{"compound": "Sn3Ge2Si3", "space_group": "P3m1", "system": "at 1.5 GPa", "method": "r²SCAN", "lowest optical phonon at the zone centre (negative if imaginary) [cm⁻¹]": 34.91}
{"compound": "YScIn2N4 (yttrium scandium indium nitride)", "space_group": "P2/m", "method": "PET-OMat-S+D3(BJ) (machine-learned potential)", "lowest optical phonon at the zone centre (negative if imaginary) [cm⁻¹]": 110.2}
{"compound": "Ba2PdO4 (barium palladium oxide)", "space_group": "Cmmm", "method": "WC", "lowest optical phonon at the zone centre (negative if imaginary) [cm⁻¹]": 66.59}
{"compound": "intermetallic Rh2CuPb", "space_group": "Fm-3m", "method": "PET-OMat-S (machine-learned potential)", "lowest optical phonon at the zone centre (negative if imaginary) [cm⁻¹]": 140.4}
{"compound": "Cu4HgO5", "space_group": "I4/m", "method": "GGA-PBEsol", "lowest optical phonon at the zone centre (negative if imaginary) [cm⁻¹]": -43.50}
{"compound": "diamond (C)", "system": "+1.5% shear strain between [110] and [001]", "method": "r²SCAN", "lowest optical phonon at the zone centre (negative if imaginary) [cm⁻¹]": 1303, "mean lattice thermal conductivity at 300 K [W/(m K)]": 2339, "mean lattice thermal conductivity at 300 K with a single isotope of each element [W/(m K)]": 3356, "measured": "unstrained C (diamond, Fd-3m): thermal conductivity 2000 W/(m K) (293 K)"}
{"compound": "InBPSb", "space_group": "Pmm2", "method": "GGA-PBEsol", "lowest optical phonon at the zone centre (negative if imaginary) [cm⁻¹]": 19.09}
{"compound": "KTlLi4Nb2S8", "space_group": "Pm", "method": "GGA-PBEsol", "lowest optical phonon at the zone centre (negative if imaginary) [cm⁻¹]": -25.54, "mean electronic relative permittivity": 4.112, "long-wavelength refractive index (mean over directions)": 2.028}